{"formula": "Pb5Se2Te3", "sg": "Immm", "case": "(100) surface, 4.4 Å film", "xc": "CHGNet 0.3.0 (machine-learned potential)", "remark": "doubtful: the cells may differ in a second way, such as a distortion that only some of them made, so their differences needn't come from the stated change", "surface energy [J/m²]": 0.15}
{"formula": "SnPb4SSe4(100) surface", "sg": "I4/m, tetragonal", "case": "film thickness 14.3 Å", "xc": "r2SCAN", "surface energy [J/m²]": 0.32}
{"formula": "Al3Pd(100) surface", "sg": "Pnma, orthorhombic", "case": "film thickness 13.4 Å", "xc": "r2SCAN", "surface energy [J/m²]": 1.48}
{"formula": "Au2Ca2Ba(110) surface", "sg": "Cmc2_1, orthorhombic", "case": "film thickness 8.3 Å", "xc": "HSE06", "remark": "doubtful: it includes the strain energy of another functional's geometry", "surface energy [J/m²]": 0.58}
{"formula": "PdV4(100) surface", "sg": "Fmmm, orthorhombic", "case": "film thickness 7.7 Å", "xc": "MEAM (force field)", "surface energy [J/m²]": 2.46}
{"formula": "Ni4MgAs2(001) surface", "sg": "P4_2/mnm, tetragonal", "case": "film thickness 3.7 Å", "xc": "SevenNet-l3i5 (machine-learned potential)", "surface energy [J/m²]": 1.28}
{"formula": "Fe3Al2Ge", "sg": "P63/mmc", "case": "(10-10) surface, 8.4 Å film", "xc": "HSEsol", "remark": "doubtful: it includes the strain energy of another functional's geometry", "surface energy [J/m²]": 1.71}
{"formula": "perovskite RhSmO3(100) surface", "case": "film thickness 8.6 Å", "xc": "PBEsol", "surface energy [J/m²]": 1.40}
{"formula": "Sn4AuPt(101) surface", "sg": "P4/mmm, tetragonal", "case": "film thickness 7.6 Å", "xc": "AM05", "remark": "doubtful: it includes the strain energy of another functional's geometry", "surface energy [J/m²]": 0.53}
{"formula": "Cu5Ta(110) surface", "sg": "P4/mmm, tetragonal", "case": "film thickness 7.7 Å", "xc": "HSE06", "remark": "doubtful: it includes the strain energy of another functional's geometry", "surface energy [J/m²]": 1.77}
{"formula": "NbZrLaN3(100) surface", "sg": "P2_1/m, monoclinic", "case": "film thickness 11.2 Å", "xc": "r2SCAN", "surface energy [J/m²]": 2.21}
{"formula": "W3Ti2(0001) surface", "sg": "R-3m, rhombohedral", "case": "film thickness 9.1 Å", "xc": "PBEsol", "surface energy [J/m²]": 2.83}
{"formula": "ordered Hf0.5Ti0.5N(100) surface", "sg": "C2/m, monoclinic", "case": "film thickness 4.6 Å", "xc": "PET-OMat-S (machine-learned potential)", "surface energy [J/m²]": 2.54}
{"formula": "CdTe(001) surface", "sg": "Pnma, orthorhombic", "case": "film thickness 11.5 Å", "xc": "SevenNet-0+D3(BJ) (machine-learned potential)", "surface energy [J/m²]": 0.35}
{"formula": "Sn3Mg6Sr2(10-10) surface", "sg": "P-62m, hexagonal", "case": "film thickness 7.5 Å", "xc": "r2SCAN+rVV10", "remark": "doubtful: it includes the strain energy of another functional's geometry", "surface energy [J/m²]": 0.74}
{"formula": "TiSnS4", "sg": "P21/c", "case": "(001) surface, 6.1 Å film", "xc": "HSE06", "remark": "doubtful: it includes the strain energy of another functional's geometry", "surface energy [J/m²]": -0.33}